Computed values

At the r²SCAN+rVV10 level, an osmium(0001) coating on zinc gallate (001) (remark: this method failed a lab check: a work of adhesion's change between two substrates) shows a work of separation of 1.37 J/m², a work of adhesion (at most twice the metal's surface energy) of 1.37 J/m² and a contact angle of 129 degrees.
At the r²SCAN+rVV10 level, a scandium trialuminide (110)/zinc selenide (110) stack (remark: this method failed a lab check: work of separation) shows a work of separation of 1.53 J/m².
According to r²SCAN+rVV10, a germanium(110)/indium phosphide (110) stack has a work of separation of 1.95 J/m², a shortest distance across of 2.36 Å and an interface dipole of 0.13 eV.
At the r²SCAN+rVV10 level, a zirconium dodecaboride (110)/tin(101) stack shows a work of separation of 1.92 J/m², a shortest distance across of 2.35 Å and a contact potential of 0.08 eV.
At the r²SCAN+rVV10 level, P42/mnm MoO2(001) on C2/m TaAs2(20-1) shows a work of separation of 1.77 J/m², a shortest distance across of 2.17 Å and a contact potential of -0.96 eV.
At the r²SCAN+rVV10 level, an aluminum antimonide (100)/tin monoxide (001) stack shows a work of separation of 0.37 J/m², a shortest distance across of 2.82 Å and an interface dipole of 0.92 eV.
At the r²SCAN+rVV10 level, a body-centered cubic tungsten(110)/lanthanum hafnate (110) stack (remark: this method failed a lab check: work of separation) shows a work of separation of 1.14 J/m².
According to r²SCAN+rVV10, Ir(111) on YSi(111) (CrB structure) (remark: this method failed its lab check) has a work of separation of 3.85 J/m², a work of adhesion (at most twice the metal's surface energy) of 3.85 J/m² and a contact angle of 71 degrees.
According to r²SCAN+rVV10, a tungsten diselenide (0001)/tin niobate (100) stack has a work of separation of 0.22 J/m², a shortest distance across of 3.53 Å and an interface dipole of -0.01 eV.
At the r²SCAN+rVV10 level, a trinickel silicide (100)/copper tungsten sulfide (001) stack (remark: this method failed a lab check: work of separation) shows a work of separation of 2.01 J/m².
According to r²SCAN+rVV10, a hafnium trisulfide (001)/zinc oxide (11$\bar{2}$0) stack has a work of separation of 0.37 J/m², a shortest distance across of 2.80 Å and an interface dipole of -0.84 eV.
At the r²SCAN+rVV10 level, P21/m NbSe3(001) on R3m BaTiO3(11-20) (remark: this method failed a lab check: work of separation) shows a work of separation of 0.68 J/m².
At the r²SCAN+rVV10 level, a tantalum triselenide (10$\bar{1}$)/SrAu$_{2}$O$_{4}$(100) stack (remark: this method failed a lab check: work of separation) shows a work of separation of 0.46 J/m².
According to r²SCAN+rVV10, a calcium fluoride (111)/boron phosphide (111)B stack has a work of separation of 0.22 J/m², a shortest distance across of 2.40 Å and an interface dipole of -0.44 eV.
According to r²SCAN+rVV10, P63/mmc Dy(10-10) on P4/mmm TlAlF4(001) (remark: this method failed a lab check: work of separation) has a work of separation of 1.59 J/m².
At the r²SCAN+rVV10 level, Cmcm ZrGe2(021) on C2/c ZnSiO3(010) (remark: this method failed a lab check: work of separation) shows a work of separation of 0.85 J/m².
According to r²SCAN+rVV10, an iridium(001) coating on magnesium gallate (001) (remark: this method failed a lab check: a work of adhesion's change between two substrates) has a work of separation of 1.32 J/m², a work of adhesion (at most twice the metal's surface energy) of 1.32 J/m² and a contact angle of 129 degrees.
According to r²SCAN+rVV10, a cobalt aluminide (110) coating on titanium carbide (001) has a work of separation of 2.79 J/m², a work of adhesion (at most twice the metal's surface energy) of 2.79 J/m², a contact angle of 87 degrees and a spacing of 1.58 Å.
At the r²SCAN+rVV10 level, a CuBSe$_{2}$(101)/gadolinium oxide (110) stack shows a work of separation of 1.22 J/m², a shortest distance across of 1.82 Å and an interface dipole of 1.69 eV.
According to r²SCAN+rVV10, a strontium sulfide (100)/indium phosphate (112) stack has a work of separation of 0.66 J/m², a shortest distance across of 2.46 Å and an interface dipole of -2.22 eV.
At the r²SCAN+rVV10 level, a palladium(110)/MnIr(112) stack shows a work of separation of 5.27 J/m², a shortest distance across of 2.66 Å and a contact potential of 0.66 eV.
At the r²SCAN+rVV10 level, a titanium(10$\bar{1}$1)/cubic cadmium sulfide (110) stack (remark: this method failed a lab check: work of separation) shows a work of separation of 2.69 J/m².
At the r²SCAN+rVV10 level, a TmIn$_{3}$(110)/strontium hafnate (001) stack (remark: this method failed a lab check: work of separation) shows a work of separation of 1.69 J/m².
According to r²SCAN+rVV10, a ruthenium aluminide (110)/manganese antimonide (10$\bar{1}$0) stack has a work of separation of 2.35 J/m², a shortest distance across of 2.57 Å and a contact potential of 0.20 eV.
At the r²SCAN+rVV10 level, a magnesium(0001) coating on Zr-terminated zirconium diboride (0001) shows a work of separation of 2.48 J/m², a work of adhesion (at most twice the metal's surface energy) of 1.33 J/m², a contact angle of 0 degrees and a spacing of 2.75 Å.
At the r²SCAN+rVV10 level, a barium zincate (01$\bar{1}$2)/lead sulfide (100) stack shows a work of separation of 0.99 J/m², a shortest distance across of 2.19 Å and an interface dipole of -0.15 eV.
At the r²SCAN+rVV10 level, Cu(111) on SrMoO3(110) (cubic perovskite structure) shows a work of separation of 1.42 J/m², a work of adhesion (at most twice the metal's surface energy) of 1.42 J/m², a contact angle of 104 degrees and a spacing of 1.71 Å.
According to r²SCAN+rVV10, P-31c Ti3O(0001) on Immm Ti3B4(001) has a work of separation of 3.43 J/m², a shortest distance across of 2.57 Å and a contact potential of 0.92 eV.
At the r²SCAN+rVV10 level, a red lead (110)/molybdenum diselenide (0001) stack shows a work of separation of 0.34 J/m², a shortest distance across of 3.46 Å and an interface dipole of -0.07 eV.
At the r²SCAN+rVV10 level, P63/mmc Ti3SiC2(0001) on Fm-3m Ar(100) (remark: this method failed a lab check: work of separation) shows a work of separation of 0.13 J/m².
At the r²SCAN+rVV10 level, a tantalum(110)/lanthanum vanadate (010) stack (remark: this method failed a lab check: work of separation) shows a work of separation of 2.22 J/m².
According to r²SCAN+rVV10, Pnnm NiSb2(110) on C2/c Bi2Se3O10(100) (remark: this method failed a lab check: work of separation) has a work of separation of 1.07 J/m².